r2SCAN+rVV10 run on bare NiSi(010), in the setting Pnma, whose b is the shortest axis, surface Si atom (bonded to 4 Ni and Si, and to Si of the adsorbate; 0.1 Å above the adsorbate-free surface's top heavy atom) beside reacted trisilylamine (split into H7NSi3 (on Ni and Si), H (on Si) and H (on Ni)), coverage 0.89 per nm² (remark: the thin slab distorts; the surface is metastable, as it has a lower form; other products may be lower) finished: minimum Si–Ni bond length = 2.26 Å, maximum Si–Ni bond length = 2.39 Å, interatomic distance between bonded Si atoms = 2.59 Å, Si–Si bond length to the adsorbate = 2.37 Å